DFT results

## unsupported (100) thin film of brookite-phase TiO₂ with 3 cation layers, Miller indices referred to a 9.2 × 5.4 × 5.1 Å cell, clean surface
one-shot HSE06 on r2SCAN+rVV10 orbitals and geometries results
remark: not checked against measurements; these methods wrongly put other TiO2 phases below rutile
excess energy over the rutile-type (P42/mnm) bulk crystal: 517.6 meV per cation
total energy of the uncleaved crystal relative to that of bulk rutile (space group P42/mnm): -42.7 meV per cation